DFT results

AgAlCuPt [Pmmm] by EAM (force field) (remark: doubtful: the cell and its end members may not have kept one structure) → mixing energy relative to Pt$_2$CuAl and Ag$_2$CuAl in the P4/mmm structure 122.7 meV atom⁻¹